Computed values

Calculations on a C atom (bonded to H and 2 O, and to O of the surface) of intact adsorbed HCOOH on bare (001) surface of monoclinic HfO2 (surface coverage 0.95 nm⁻²) with PBEsol ΔSCF on r²SCAN+rVV10 geometries (remark: not checked against measurements; the surface is metastable, as it has a lower form; at best metastable, as a reacted form is lower; a bond of the surface opens) yield a C 1s core-level shift relative to C bonded to H and 2 O in gas-phase HCOOH of -0.52 eV.